First-principles data

PBEsol run on ZrTiSi2 in Pmn21 finished: density of states within about 0.4 eV of the Fermi level = 0.380 states/eV per atom